First-principles data

formula	symmetry	method	static refractive index n(0)	electronic contribution to the dielectric constant	RI at 589 nm	long-wavelength birefringence	birefringence Δn at 589 nm	Abbe coefficient
SrGa12O19	P63mc	r2SCAN shifted to the HSE06 gap	1.89	3.57	1.92	0.013	0.011	44
Gd3NbO7	Cmcm	r2SCAN shifted to the HSE06 gap	2.10	4.40	2.15	0.066	0.074	32